Simulation summary

At the DFT-PBEsol level, a neutral Ti-on-Nb antisite in Ti4NbN5 (space group R-3m) (40-atom cell) shows an average nearest-neighbor outward relaxation at the defect site of -0.052 angstrom and a largest atomic shift in the host crystal of 0.054 angstrom. According to DFT-PBEsol, a neutral Cu vacancy (next to 5 Ag, 2 Co and 5 Cu) in CoAg$_{2}$Cu (space group Cm) (24-atom cell) has an average nearest-neighbor outward relaxation at the defect site of -0.039 angstrom and a largest atomic shift in the host crystal of 0.174 angstrom. According to DFT-r2SCAN, a neutral N vacancy (site 2 of 3) in Zr$_{6}$CN$_{5}$ (space group P-3m1) (36-atom cell) has an average nearest-neighbor outward relaxation at the defect site of 0.073 angstrom and a largest atomic shift in the host crystal of 0.078 angstrom. According to DFT-PBE, a neutral As-on-Al antisite (next to 1 As and 3 Bi) in Al2AsBi (space group P3m1) (36-atom cell) has an average nearest-neighbor outward relaxation at the defect site of 0.119 angstrom and a largest atomic shift in the host crystal of 0.203 angstrom. At the DFT-PBE level, a neutral P-on-In antisite defect (next to 1 P and 3 Sb) in ordered InP$_{0.5}$Sb$_{0.5}$ (space group P3m1) (36-atom cell) shows an average nearest-neighbor outward relaxation at the defect site of -0.121 angstrom and a largest atomic shift in the host crystal of 0.153 angstrom. According to DFT-PBE, a neutral Y vacancy in Be2YNbSi2 (space group P-3m1) (24-atom cell) has an average nearest-neighbor outward relaxation at the defect site of 0.003 angstrom and a largest atomic shift in the host crystal of 0.048 angstrom. At the DFT-PBE level, a neutral Sr vacancy in SrGa$_{2}$H$_{2}$ (space group P-3m1) (30-atom cell) shows an average nearest-neighbor outward relaxation at the defect site of 0.059 angstrom and a largest atomic shift in the host crystal of 0.103 angstrom. At the DFT-PBEsol level, a neutral Si vacancy (next to 2 Si, 3 Ti and 4 Zr) in ordered Zr$_{0.5}$Ti$_{0.5}$Si (space group P2$_{1}$/m) (32-atom cell) shows an average nearest-neighbor outward relaxation at the defect site of -0.019 angstrom and a largest atomic shift in the host crystal of 0.106 angstrom. According to DFT-PBEsol, a neutral Ti vacancy in tetragonal SrTiO$_{3}$ (space group I4/mcm) (40-atom cell) has an average nearest-neighbor outward relaxation at the defect site of 0.092 angstrom and a largest atomic shift in the host crystal of 0.169 angstrom. At the DFT-PBEsol level, a neutral Ta vacancy in Ta$_{2}$O$_{5}$ (space group Cmmm) (28-atom cell) shows an average nearest-neighbor outward relaxation at the defect site of -0.090 angstrom and a largest atomic shift in the host crystal of 1.287 angstrom. According to DFT-PBEsol, a neutral Ga vacancy (site 3 of 3) in ordered Ga$_{0.5}$Al$_{0.5}$N (space group Cm) (36-atom cell) has an average nearest-neighbor outward relaxation at the defect site of 0.155 angstrom and a largest atomic shift in the host crystal of 0.162 angstrom. According to DFT (LDA), a neutral Sn-on-Mg antisite in MgSn2O4 (space group Imma) (28-atom cell) has an average nearest-neighbor outward relaxation at the defect site of 0.291 angstrom and a largest atomic shift in the host crystal of 0.392 angstrom. According to DFT-PBE, a neutral P vacancy (next to 3 Cd, 4 Li and 1 Zn) in ordered LiCd$_{0.5}$Zn$_{0.5}$P (space group R3m) (24-atom cell) has an average nearest-neighbor outward relaxation at the defect site of -0.040 angstrom and a largest atomic shift in the host crystal of 0.240 angstrom. According to PBE+D3(BJ), a neutral Se-on-S antisite (site 2 of 7) in Mo4SeS7 (space group Cm) (24-atom cell) has an average nearest-neighbor outward relaxation at the defect site of 0.026 angstrom and a largest atomic shift in the host crystal of 0.038 angstrom. At the DFT-PBE level, a neutral S-on-Se antisite defect in CuGaSSe (space group I2$_{1}$2$_{1}$2$_{1}$) (32-atom cell) shows an average nearest-neighbor outward relaxation at the defect site of -0.104 angstrom and a largest atomic shift in the host crystal of 0.156 angstrom. At the DFT (LDA) level, a neutral Ge vacancy (site 1 of 3) in Ge3Si3N8 (space group Pm) (28-atom cell) shows an average nearest-neighbor outward relaxation at the defect site of 0.065 angstrom and a largest atomic shift in the host crystal of 0.121 angstrom. At the DFT-PBEsol level, a neutral W-on-Mo antisite defect in W$_{2}$Mo (space group P-3m1) (27-atom cell) shows an average nearest-neighbor outward relaxation at the defect site of 0.002 angstrom and a largest atomic shift in the host crystal of 0.003 angstrom. At the DFT-PBE level, a neutral O vacancy (site 6 of 6) in CdZn$_{5}$O$_{6}$ (space group P3m1) (36-atom cell) shows an average nearest-neighbor outward relaxation at the defect site of -0.174 angstrom and a largest atomic shift in the host crystal of 0.299 angstrom. According to DFT-PBEsol, a neutral Zr vacancy in Ce$_{2}$ZrS$_{6}$ (space group P-3m1) (36-atom cell) has an average nearest-neighbor outward relaxation at the defect site of 0.191 angstrom and a largest atomic shift in the host crystal of 0.681 angstrom. According to DFT-PBE, a neutral Ga vacancy in ordered In$_{0.25}$Ga$_{0.75}$As (space group P-43m) (32-atom cell) has an average nearest-neighbor outward relaxation at the defect site of -0.212 angstrom and a largest atomic shift in the host crystal of 0.254 angstrom. According to DFT-PBE, a neutral P vacancy in ordered InP$_{0.25}$As$_{0.75}$ (space group Cmm2) (32-atom cell) has an average nearest-neighbor outward relaxation at the defect site of -0.130 angstrom and a largest atomic shift in the host crystal of 0.527 angstrom. At the DFT-PBEsol level, a neutral Nb vacancy (site 2 of 2) in ordered Ta$_{0.25}$Nb$_{0.75}$O$_{2}$ (space group Cmmm) (24-atom cell) shows an average nearest-neighbor outward relaxation at the defect site of 0.139 angstrom and a largest atomic shift in the host crystal of 0.255 angstrom. According to DFT-PBEsol, a neutral Zr vacancy in Ba2ZrTiO6 (space group Fm-3m) (40-atom cell) has an average nearest-neighbor outward relaxation at the defect site of 0.110 angstrom and a largest atomic shift in the host crystal of 0.135 angstrom. At the DFT-PBE level, a neutral N vacancy (site 4 of 6) in InGa$_{2}$Al$_{3}$N$_{6}$ (space group P3m1) (36-atom cell) shows an average nearest-neighbor outward relaxation at the defect site of -0.081 angstrom and a largest atomic shift in the host crystal of 0.192 angstrom. According to DFT-PBEsol, a neutral Pt vacancy in Ru$_{2}$Pt (space group Immm) (27-atom cell) has an average nearest-neighbor outward relaxation at the defect site of -0.033 angstrom and a largest atomic shift in the host crystal of 0.121 angstrom. According to DFT-r2SCAN, a neutral Sb vacancy (next to 1 Al and 3 Ga) in Ga$_{2}$AlSb$_{3}$ (space group Cm) (30-atom cell) has an average nearest-neighbor outward relaxation at the defect site of -0.289 angstrom and a largest atomic shift in the host crystal of 0.790 angstrom. At the DFT-r2SCAN level, a neutral Ti vacancy (next to 3 C and 3 N) in ordered Hf$_{1.5}$Ti$_{1.5}$CN$_{2}$ (space group Cm) (36-atom cell) shows an average nearest-neighbor outward relaxation at the defect site of 0.112 angstrom and a largest atomic shift in the host crystal of 0.157 angstrom. At the DFT (LDA) level, a neutral Ag vacancy in RuNi$_{2}$AgAl$_{4}$ (space group P4/mmm) (32-atom cell) shows an average nearest-neighbor outward relaxation at the defect site of -0.134 angstrom and a largest atomic shift in the host crystal of 0.135 angstrom. According to DFT-PBE, a neutral Ba-on-Sr antisite defect in ordered Ba$_{0.5}$Sr$_{0.5}$FI (space group Imma) (24-atom cell) has an average nearest-neighbor outward relaxation at the defect site of 0.059 angstrom and a largest atomic shift in the host crystal of 0.102 angstrom. At the DFT-PBE level, a neutral Cd vacancy (site 7 of 8) in ordered CdSe$_{0.875}$Te$_{0.125}$ (space group P1) (32-atom cell) shows an average nearest-neighbor outward relaxation at the defect site of -0.134 angstrom and a largest atomic shift in the host crystal of 0.217 angstrom. At the DFT-PBE level, a neutral Hf vacancy (site 2 of 2) in ordered HfGe$_{0.5}$Si$_{0.5}$O$_{4}$ (space group I-4) (24-atom cell) shows an average nearest-neighbor outward relaxation at the defect site of 0.202 angstrom and a largest atomic shift in the host crystal of 0.458 angstrom. At the DFT-PBE level, a neutral O vacancy (site 1 of 3) in Ga2O3 (space group P-1) (30-atom cell) shows an average nearest-neighbor outward relaxation at the defect site of -0.089 angstrom and a largest atomic shift in the host crystal of 0.247 angstrom.